According to GGA-PBEsol, ThSb2 (space group P4/nmm, No. 129) has a smallest principal value of the phonon-limited resistivity tensor at 300 K of 15.10 uOhm cm, an electrical resistivity anisotropy ratio (max/min) of 2.29, a phonon contribution to the electrical resistivity at 77 K (Ziman formula) of 3.64 uOhm cm, a temperature coefficient of the phonon-limited resistivity at 300 K of 0.35 % per K, a τ_Drude(300 K) of 13.0 fs and an unscreened plasma energy ħω_p calculated with the PBEsol functional of 4.50 eV.